First-principles data

formula & symmetry & case & functional & remark & isotropic hyperfine parameter a for zirconium-91 [MHz] \\
\hline
monoclinic zirconia & P21/c & nitrogen replacing oxygen paired with yttrium replacing zirconium, charge +3, spin 1/2, on the O site with 3 Zr at a mean 2.09 Å, about C1 symmetry, nucleus: Zr with 7 O at 2.02 to 2.35 Å, 3.15 Å from the atom with the most spin & r2SCAN on HSE06 geometries & the isotropic part is numerically unsure by about 3 MHz; the isotropic part lacks core polarization; in a test radical the isotropic part was over 25% off the all-electron value & -14.3 \\